{"compound": "monoclinic CrSCl", "space_group": "P2/c", "method": "r²SCAN+rVV10", "mass per unit volume [g/cm^3]": 3.43, "formation energy with respect to competing phases [meV atom⁻¹]": 63, "cohesive energy per atom [eV atom⁻¹]": 3.95}
{"compound": "orthorhombic Ca5Ni2O8", "space_group": "Immm", "method": "r²SCAN+U", "mass per unit volume [g/cm^3]": 3.82}
{"compound": "rhombohedral NeTl2Ca3O4", "space_group": "R-3m", "method": "r²SCAN+rVV10", "mass per unit volume [g/cm^3]": 5.79, "formation energy with respect to competing phases [meV atom⁻¹]": 17, "cohesive energy per atom [eV atom⁻¹]": 4.45}
{"compound": "trigonal PdO2", "space_group": "P-3m1", "experiment": "PdO2 (rutile, P42/mnm): density = 7.44 g/cm³ (powder, pycnometric)", "method": "r²SCAN+rVV10", "mass per unit volume [g/cm^3]": 6.89, "cohesive energy per atom [eV atom⁻¹]": 3.86}